Calculated properties

We ran r2SCAN on Y2Zn16In (R3m) and found that its density is 7.34 g/cm³, its energy above competing phases is 8 meV/atom, its cohesive energy is 2.06 eV/atom and its states at Fermi level is 0.18 per eV per atom. We ran r2SCAN on CaNiH3 (Pm-3m) and found that its density is 3.94 g/cm³, its energy above competing phases is -23 meV/atom and its states at Fermi level is 0.16 per eV per atom. We ran r2SCAN+rVV10 on BaBe2As2 (I4/mmm) and found that its density is 5.18 g/cm³, its energy above competing phases is -82 meV/atom and its cohesive energy is 4.02 eV/atom. We ran r2SCAN+U on CuO (cupric oxide) (Pbam) and found that its density is 6.32 g/cm³ and its energy above competing phases is 28 meV/atom. When CuO (tenorite, C2/c) is measured, the density is 6.4 g/cm³. When Fe2Co7Al2B8 (Imm2) is calculated with r2SCAN, the density is 6.86 g/cm³, the energy above competing phases is 31 meV/atom, the cohesive energy is 5.51 eV/atom and the states at Fermi level is 0.31 per eV per atom. We ran r2SCAN on TaWN2 (P-6m2) and found that its density is 15.58 g/cm³, its energy above competing phases is 209 meV/atom, its cohesive energy is 7.10 eV/atom and its states at Fermi level is 0.41 per eV per atom. We ran r2SCAN on InGa5N6 (Pmc2_1) and found that its density is 6.32 g/cm³, its energy above competing phases is 18 meV/atom and its cohesive energy is 4.32 eV/atom. When UTaC2 (R-3m) is calculated with r2SCAN, the density is 14.21 g/cm³, the energy above competing phases is -78 meV/atom, the cohesive energy is 7.76 eV/atom and the states at Fermi level is 0.70 per eV per atom. When MgGa2Al4SiN8 (Pm) is calculated with r2SCAN+rVV10, the density is 4.01 g/cm³, the energy above competing phases is 57 meV/atom and the cohesive energy is 5.44 eV/atom. When AcTiO3 (Pnma) is calculated with r2SCAN, the density is 8.31 g/cm³, the energy above competing phases is -28 meV/atom, the cohesive energy is 6.86 eV/atom and the states at Fermi level is 0.24 per eV per atom. When Ni(ClO3)2 (nickel chlorate) (P2_1/c) is calculated with r2SCAN+U, the density is 3.00 g/cm³ and the energy above competing phases is 56 meV/atom. We ran r2SCAN on LuAu3In2 (P-3m1) and found that its density is 13.52 g/cm³, its energy above competing phases is 105 meV/atom, its cohesive energy is 3.74 eV/atom and its states at Fermi level is 0.33 per eV per atom. We ran r2SCAN on alpha-MoB2 (P6/mmm) and found that its density is 7.45 g/cm³, its energy above competing phases is 178 meV/atom, its cohesive energy is 6.28 eV/atom and its states at Fermi level is 0.49 per eV per atom. As measured, it has a density of 7780 kg/m³ (AlB2 type) and a cohesive energy of 6.55 eV per atom (hexagonal, atomization energy from thermochemical data at 298 K). We ran r2SCAN+rVV10 on CsBa3 (Fm-3m) and found that its density is 3.20 g/cm³, its energy above competing phases is 141 meV/atom, its cohesive energy is 1.72 eV/atom and its states at Fermi level is 0.97 per eV per atom. We ran r2SCAN on Zn3GaAl4 (R-3m) and found that its density is 4.97 g/cm³, its energy above competing phases is 43 meV/atom, its cohesive energy is 2.66 eV/atom and its states at Fermi level is 0.35 per eV per atom. When HgZn3Te4 (Pmn21) is calculated with r2SCAN+rVV10, the density is 6.36 g/cm³, the energy above competing phases is 9 meV/atom and the cohesive energy is 2.39 eV/atom. We ran r2SCAN on KTeO3 (Fm-3m) and found that its density is 5.26 g/cm³, its energy above competing phases is 92 meV/atom and its cohesive energy is 3.67 eV/atom. We ran r2SCAN on Sc3Mg7N2 (P-3m1) and found that its density is 2.40 g/cm³, its energy above competing phases is 20 meV/atom, its cohesive energy is 3.52 eV/atom and its states at Fermi level is 0.49 per eV per atom. When MgAl2SiN4 (P2_1) is calculated with r2SCAN+rVV10, the density is 3.23 g/cm³, the energy above competing phases is 23 meV/atom and the cohesive energy is 5.69 eV/atom. When r-boron nitride (R3m) is calculated with r2SCAN+D4, the density is 2.32 g/cm³ and the energy above competing phases is -1227 meV/atom. When it is measured, the density is 2.25 g/cm³ (rhombohedral). When ordered Mg3As1.5P0.5 (Ia-3) is calculated with r2SCAN+rVV10, the density is 2.91 g/cm³, the energy above competing phases is 3 meV/atom and the cohesive energy is 3.15 eV/atom. When TiSnO3 (I4) is calculated with r2SCAN, the density is 4.88 g/cm³ and the cohesive energy is 5.81 eV/atom. When Sr2CoO2I2 (I4/mmm) is calculated with r2SCAN+U+rVV10, the density is 5.34 g/cm³ and the energy above competing phases is -15 meV/atom. When Al4GeO8 (P2_1) is calculated with r2SCAN, the density is 3.53 g/cm³, the energy above competing phases is 36 meV/atom and the cohesive energy is 6.09 eV/atom. As measured, Al4GeO8 (phase not stated) has a density of 3.63 g/cm³. When Tl2S (thallium(I) sulfide) (P-3m1) is calculated with HSE06+D3, the density is 8.43 g/cm³ and the energy above competing phases is 19 meV/atom. Measurements on Tl2S (R-3) find a density of 8460 kg/m³ (298 K). We ran r2SCAN on MgGaAlO4 (Imma) and found that its density is 4.55 g/cm³, its energy above competing phases is 18 meV/atom and its cohesive energy is 5.61 eV/atom. We ran r2SCAN+U on GdTiTaO6 (gadolinium titanium tantalate) (Pna2_1) and found that its density is 7.46 g/cm³ and its energy above competing phases is -12 meV/atom. When BaMg2Bi2 (P-3m1) is calculated with r2SCAN, the density is 5.86 g/cm³, the energy above competing phases is -101 meV/atom and the cohesive energy is 2.80 eV/atom. When BaMg2Bi2 (P-3m1) is measured, the density is 5.95 g/cm³ (Al2CaSi2 type, X-ray density). When LiIn3AlGeSb3 (Pmn2_1) is calculated with r2SCAN, the density is 5.23 g/cm³, the energy above competing phases is 36 meV/atom and the cohesive energy is 2.90 eV/atom. We ran r2SCAN on Sc3As2Se (Immm) and found that its density is 4.92 g/cm³, its energy above competing phases is -3 meV/atom and its states at Fermi level is 0.30 per eV per atom. When ScZr2C3 (P-3m1) is calculated with r2SCAN, the density is 5.15 g/cm³, the energy above competing phases is 211 meV/atom, the cohesive energy is 7.03 eV/atom and the states at Fermi level is 0.19 per eV per atom. We ran r2SCAN on NiIr2S4 (Fd-3m) and found that its density is 8.12 g/cm³, its energy above competing phases is 14 meV/atom, its cohesive energy is 4.85 eV/atom and its states at Fermi level is 0.43 per eV per atom.